When a neutral Mo vacancy defect (site 2 of 2) in Mo₃CrN₄ (space group P-6m2, hexagonal) (32-atom supercell) is calculated with GGA-PBE (remark: doubtful), the average outward displacement of the defect's nearest neighbors is 0.001 Å and the largest displacement magnitude among host-lattice atoms is 0.100 Å.